A P_N center in Hf6InN in #148 (sublattice concentration 1/4) was studied in SOGGA11, where its substitution energy equals 1.8 eV.
Within optB88-vdW, a Mn_Ge center in In2Ge2O7 in #227 (sublattice concentration 1/8) (remark: doubtful: it includes the strain energy of another functional's geometry) is found to have a substitution energy of -1.1 eV.
A Mg_Si center (site 2 of 7) in Si7C in #6 (sublattice concentration 1/28) was studied in r2SCAN, where its substitution energy equals 1.2 eV.
An Y_Ta center in perovskite KTaO3 (sublattice concentration 1/7) was studied in PBEsol, where its substitution energy equals 3.5 eV.
Within MACE-MPA-0 (machine-learned potential), Hg substituting for In (12-fold site) in LaFeIn5 in P4/mmm (1 in 20) (remark: not the ground state) is found to have a substitution energy of 0.2 eV.
Within MACE-MPA-0 (machine-learned potential), Bi substituting for Zn in ZnGaAlS4 in I-4 (1 in 5) is found to have a substitution energy of 2.1 eV.
Within r2SCAN+SOC, a Zr_Ta center in TaCoSi in #216 (sublattice concentration 1/8) is found to have a substitution energy of 0.3 eV.
Within r2SCAN, a F_O center in Ba2ScAsO6 in #225 (sublattice concentration 1/24) is found to have a substitution energy of -0.2 eV.
A Ni_Ru center in La5Ru2Au in #69 (sublattice concentration 1/8) was studied in r2SCAN, where its substitution energy equals 0.4 eV.
Se substituting for I (site 3 of 3) in Ba4PI5 in P-1 (1 in 15) was studied in PBEsol, where its substitution energy equals 1.4 eV.
Sb substituting for Se (site 1 of 7) in TaMo3Se7Te in P1 (1 in 14) was studied in GAM (remark: doubtful: it includes the strain energy of another functional's geometry), where its substitution energy equals 1.7 eV.
Within r2SCAN, a Cr_Mn center in tetragonal MnN (sublattice concentration 1/16) is found to have a substitution energy of -0.3 eV.
A Gd_Y center (15-fold site) in Mn5Si3-type Y5Si3 (sublattice concentration 1/20) was studied in r2SCAN, where its substitution energy equals 0.2 eV.
An Ag_Cu center (12-fold site) in Hf3Cu4Si2 in #189 (sublattice concentration 1/12) was studied in PBEsol, where its substitution energy equals 0.5 eV.
Within r2SCAN+SOC, Si substituting for Ge (site 3 of 3) in Y2Pt3AlGe4 in P-4m2 (1 in 16) (remark: doubtful: it includes the strain energy of another functional's geometry) is found to have a substitution energy of -0.4 eV.
Within r2SCAN, a Li_Mo center in MoAl5 in #167 (sublattice concentration 1/8) is found to have a substitution energy of 2.2 eV.
Within r2SCAN, a Zn_Bi center in BiFeO3 in #148 (sublattice concentration 1/8) (remark: doubtful: it includes the strain energy of another functional's geometry) is found to have a substitution energy of 0.2 eV.
Within HSE06, a Ge_Al center in CaAl2B2O7 in #155 (sublattice concentration 1/8) is found to have a substitution energy of 6.4 eV.
Ni substituting for Al in Sr2AlNbO6 in Fm-3m (1 in 4) was studied in PBEsol, where its substitution energy equals 6.2 eV.
Within LDA, a Sn_C center in Si2CN4 in #41 (sublattice concentration 1/4) (remark: doubtful: it includes the strain energy of another functional's geometry) is found to have a substitution energy of 3.4 eV.
Within rVV10, a Bi_Se center (site 1 of 4) in HfSeTe in #156 (sublattice concentration 1/16) is found to have a substitution energy of 2.6 eV.
Within PET-OMat-S+D3(BJ) (machine-learned potential), a Ce_Ca center in CaAl2O4 in #11 (sublattice concentration 1/4) is found to have a substitution energy of 1.9 eV.
Within mBEEF, Sn substituting for Mg in MgYPd2 in P4/mmm (1 in 8) (remark: doubtful: it includes the strain energy of another functional's geometry) is found to have a substitution energy of 0.2 eV.
Within PET-MAD-S 1.6+D3(BJ) (machine-learned potential), As substituting for Bi (3-fold site) in BiAt in C2/m (1 in 12) is found to have a substitution energy of 0.2 eV.